## Li₂TeO₃ (No. 15), -3.6% biaxial strain in the (001) plane
LDA results
m_e*: 1.44 m₀

## Cd₄Mn₂Se₃Te₃ (No. 6)
r2SCAN results
m_e*: 0.08 m₀

## Sn3GeSi2N8 (Pm), +2% uniaxial strain along [001]
PBE results
m_e*: 0.23 m₀

## GaAlP₂ (No. 115), -0.5% biaxial strain in the (001) plane
revPBE results
m_e*: 0.48 m₀

## MgZnO₂ (No. 8), +1% biaxial strain in the (010) plane, other dimensions held
PBEsol results
m_e*: 0.25 m₀

## HfZr₃O₈ (No. 121), at 3 GPa
rVV10 results
m_e*: 0.81 m₀

## AlB₂N₂P (No. 38)
r2SCAN+rVV10 results
m_e*: 0.39 m₀

## Al₄As₃Sb (No. 160), +2.4% biaxial strain in the (10-10) plane
mBJ results
m_e*: 0.38 m₀

## Bi2FeAlO6 (R3)
r2SCAN results
remark: not the ground state; doubtful: two programs disagree under PBEsol
m_e*: 2.74 m₀

## Mo₂Se₃Te, freestanding sheet
PBE results
m_e*: 0.63 m₀

## Sr₃AsCl₃ (No. 221), on the lattice of Sr3PCl3
RPBE+D3 results
m_e*: 0.42 m₀

## Pb₃ZrSn₂O₉ (No. 25)
mBJ results
m_e*: 0.42 m₀